Calculated properties

rhombohedral AlInGa2O6 (R3, #146), neutral O vacancy (V_O) (site 1 of 2), supercell size: 40 atoms | r2SCAN | mean outward shift of the defect site's first shell of neighbours -0.084 Å | largest shift of a host atom 0.477 Å
cubic TiNbCo4 (F-43m, #216), neutral Ti antisite on the Co site (Ti_Co), supercell size: 24 atoms | PBE | mean outward shift of the defect site's first shell of neighbours 0.013 Å | largest shift of a host atom 0.103 Å
monoclinic ordered Ga0.2Al0.8P (Cm, #8), neutral Ga antisite on the Al site (Ga_Al) (site 4 of 4), supercell size: 30 atoms | PBEsol | mean outward shift of the defect site's first shell of neighbours -0.005 Å | largest shift of a host atom 0.005 Å
Ga5As3Sb2 (Cm), neutral Sb-on-As antisite (site 1 of 3), 30-atom cell | PBEsol | mean outward shift of the defect site's first shell of neighbours 0.135 Å | largest shift of a host atom 0.152 Å